Simulation summary

Formula & Case & Theory & Remark & Result \\
\hline
gas-phase ion-pair formation e⁻ + Nb(NtBu)Cl2 → NbCl2⁻ + NtBu⁺ (rearranged) + e⁻ & - & PBE0-D3(BJ)//ωB97X-D3(BJ) & not checked against measurements; a ground state's spin is unsure & 0 K thermochemical threshold energy 10.06 eV \\
three-coordinate Ge site (all three neighbors Si) close to the interface in SiO$_{2}$-covered unstrained Si$_{0.75}$Ge$_{0.25}$(001) & 0.5 Å into the Si0.75Ge0.25 from interface 2, total charge 0, reaction: Ge• + H2 → Ge-H + H & HSE06 hybrid DFT & one path at one site in one model; the released atom ends up bonded, not free; this method missed its lab check & relative energy of the transition state (zero: separated neutral dangling bond and H$_{2}$ gas molecule) 1.07 eV; relative energy of the final state (zero: separated neutral dangling bond and H$_{2}$ gas molecule) 0.13 eV; ΔE(∞), reactants and products each at infinite separation 1.25 eV \\
the gas-phase dissociative electron attachment e⁻ + ZrF(OH)2 → ZrF(OH)⁻ + OH & - & r²SCAN-D4//ωB97X-D3(BJ) & not checked against measurements & 0 K thermochemical threshold energy 4.95 eV \\
MoS$_{2}$ & recoil event initiated on the sulfur sublattice, polytype 2H, knock-on atom with 3 bonds to Mo, 150-atom box at 0 K, r2SCAN+rVV10 cell parameters, knock-on direction roughly 3° from [000-1] and 128° away from heading toward a bonded neighbor, Mo atom 4.7 Å ahead lying 0.2 Å off the launch axis, initial kinetic energy 8.29 eV, one simulation & r²SCAN molecular dynamics & - & PKA kinetic energy at t = 39.35 fs 0.66 eV; PKA kinetic energy at t = 60.58 fs 0.13 eV; PKA kinetic energy at t = 87.12 fs 0.38 eV; PKA kinetic energy at t = 134.9 fs 0.09 eV; PKA kinetic energy at t = 198.6 fs 0.02 eV; PKA kinetic energy at t = 294.15 fs 0.17 eV \\